Computed values

Zr₃BBi (Cmcm, No. 63)
functional: r2SCAN
average Bader volume per Zr atom: 16.9 Å^3
average Bader volume per B atom: 18.1 Å^3
average Bader volume per Bi atom: 32.6 Å^3

Ca-Ir-Zn compound Ca₂IrZn₃ (P6₃/mmc, No. 194)
functional: r2SCAN
CIE 1976 lightness: 78
a* (CIELAB colour): 6
b*: 2
CIELAB chroma C*: 6

TiCrMn (Imma)
functional: r2SCAN
bulk modulus B0: 140 GPa

Ca₂Rh₄GaAs₃ (calcium rhodium gallium arsenide) (P-4m2, No. 115)
functional: r2SCAN
ε2^inter(0.5 eV): 64
ε2^inter(0.75 eV): 54
ε2^inter(1 eV): 37
ε2^inter(1.25 eV): 31
ε2^inter(1.5 eV): 20
ε2^inter(2 eV): 13